Simulation summary

At the DFT-LDA level, tetragonal Hg2GeSe4 [I-4, No. 82] (+0.5% biaxial strain in the (100) plane) shows a strain energy E_s of 0.179 meV per atom and a mean in-plane stress (negative in compression) of 0.225 GPa.